Simulation summary

| Formula | Space group | System | experiment | Method | Remark | Calculated electronic band gap [eV] |
|---|---|---|---|---|---|---|
| AlB3N4 | Pmm2 | - | - | r2SCAN meta-GGA | - | 3.07 |
| Al₄PtRh | P4/mmm | - | - | RPBE | - | 0.00 |
| AlBN₂ | P6̄2m | external pressure of 2 GPa | - | HSE06@PBE | - | 3.48 |
| Al₃B₃N₅P | P3m1 | - | - | PBEsol+D3 | - | 1.12 |
| CoSiTi | P6̄2m | uniaxial strain ε = +2% along [11̄00] | - | DFT (PBEsol) | - | 0.00 |
| tetragonal Be₁₂Ti | - | +2.25% biaxial strain in (100), no Poisson relaxation | - | DFT (PBE) | - | 0.00 |
| ordered WS₀.₂₅Se₁.₇₅ | Pm | (001) biaxial strain, ε = +1% | - | HSE06@PBE | - | 1.25 |
| Te₂Ti | - | 2D sheet | - | HSE06 hybrid DFT | - | 0.00 |
| ordered Al₀.₅Ga₀.₅VSe₄ | C2 | +1.5% biaxial strain in (001), no Poisson relaxation | - | DFT (PBE) | - | 0.16 |
| Ge₄Ni₂PdRu | Pm | (001) biaxial strain, ε = +0.5% | - | DFT (PBEsol) | - | 0.00 |
| ordered Hf₀.₂₅Zr₀.₂₅Ti₀.₅GeSi | C222 | uniaxial strain ε = -0.75% along [010] | - | DFT (PBEsol) | - | 0.00 |
| IKPtS₆ | P312 | (101̄0) biaxial strain, ε = -0.75% | - | DFT (PBE) | doubtful: the gap is so narrow that the bands may be crossed or inverted | 0.09 |
| BaSnP2O8 | C2/m | -3% uniaxial strain along [010] | unstrained BaSnP2O8 (C2/m): optical gap = 3.65 eV (UV absorption edge, UV-Vis absorption) | HSE06 hybrid DFT | - | 5.63 |
| AlAs₃Ga₂ | P3m1 | in the Ga₂AlP₃ lattice | - | HSE06@PBE | - | 1.78 |
| ordered Ga₀.₅Al₀.₅N | P3m1 | - | - | GW (G0W0 from PBE) | - | 4.06 |
| CoCuSeTe | R3m | - | - | DFT (PBEsol) | - | 0.00 |